Computed values

At the DFT (r2SCAN) level, Y6RhSe5 (C2/m) shows a V/N of 24 Å^3/atom.
According to DFT (r2SCAN), PbThV2O8 (I-4m2) has a hole effective mass in the ab plane of 1.6 m_0 and a c-axis hole effective mass of 0.99 m_0.
At the DFT (r2SCAN) level, Mn5SiP2 (Immm) shows a volume scaling exponent of the magnetic moment of 1.43 and a bulk modulus B of 66.2 GPa.
According to r2SCAN+U, CeAc3O6 (R-3) has a mn* parallel to the (001) plane of 0.44 m_0 and an electron effective mass along the c axis of 0.41 m_0.
According to DFT (r2SCAN), Ca2In3 (Fdd2) has a calcium electric field gradient (Vzz) of -0.25 ×10²¹ V/m², an asymmetry parameter η of the Ca EFG tensor of 0.29, an abs(CQ) for Ca of 0.250 MHz and a highest-frequency Ca NQR line of 0.053 MHz.
According to DFT (r2SCAN), CaIrO3 (Cmcm) has an average Bader volume of Ca of 10.7 Å^3, an average Bader volume of Ir of 12.3 Å^3 and an average Bader volume of O of 11.1 Å^3.
According to r2SCAN+rVV10, SrCa2Te3 (Immm) has an a-axis electron effective mass of 0.36 m_0, an electron effective mass along the c axis of 0.37 m_0 and an effective mass of electrons along the crystallographic b axis of 0.37 m_0.
At the DFT (r2SCAN) level, Ba2IrZn2 (C2/m) shows a resistivity × MFP, worst axis of 39.0 ×10⁻¹⁶ Ω m².
According to r2SCAN+U, NaV4O10 (P-1) has an E_form of -2.4 eV atom⁻¹.
According to r2SCAN+rVV10, Nb3WSe2S6 (Imm2) has a bulk modulus of 51 GPa.
According to DFT (r2SCAN), Sc2Rh2Ga3Ge (Cm) has an interband ε2 at 0.5 eV of 54, an interband ε2 at 0.75 eV of 31, an interband ε2 at 1 eV of 23, an interband ε2 at 1.25 eV of 19, an interband ε2 at 1.5 eV of 20 and an interband ε2 at 2 eV of 15.
According to DFT (r2SCAN), TbRuGa3 (Pm-3m) has a volume-normalized absorption cross section of a small nanosphere in water (400–700 nm) of 13 μm²/μm³ and a volume-normalized absorption cross section of a small nanosphere in water (700–1350 nm) of 4.4 μm²/μm³.